DFT results

According to DFT (r2SCAN), HfPtGe (P63mc) has a shear modulus of 66 GPa and a Young's modulus of 173 GPa.
At the DFT (r2SCAN) level, CaScHf3N5 (P63mc, hexagonal) shows a shear modulus of 150 GPa and a Young's modulus of 366 GPa.
According to DFT (r2SCAN), Dy2O2(CN2) (P-3m1, trigonal) (remark: 4f moments left out) has a magnetic moment of 0.00 μB per atom.
According to r²SCAN+U, MnWO4 (P2/c) has an overpotential of oxygen evolution of 0.95 V, a free energy of the step from OH to O of 2.18 eV and a free energy of adsorbed OH of 1.19 eV.
According to DFT (r2SCAN), AlNbO3 (P-6m2, hexagonal) has a formation energy of -2.93 eV per atom.
At the DFT (r2SCAN) level, Ni7Pd3Au2 (P-1, triclinic) shows a volume of 13.1 Å³ per atom.
According to hybrid DFT (HSE06), Bi6NbO8Cl7 (P21/m, monoclinic) has a computed band gap of 2.56 eV.
At the hybrid DFT (HSE06) level, BiP7 (P213, cubic) shows a computed band gap of 2.15 eV.
According to HSE06, on the structure from r²SCAN, of the electrons alone, at long wavelengths, Gd2MoO6 (C2/c, monoclinic) has a birefringence of 0.072 and a refractive index of 2.052.
According to RPBE, Pd7PtIn2Al2 (Pm, monoclinic) has an adsorption energy of O by RPBE of 0.33 eV and an adsorption energy of CO by RPBE of -1.33 eV.
At the hybrid DFT (HSE06) level, W12Po2Se11S11 (P31m, trigonal) shows a computed band gap of 0.58 eV.
According to DFT (r2SCAN), a (1-11)-oriented LiSr15(O2)16 surface (Cm, monoclinic) has a surface energy of 0.55 J/m².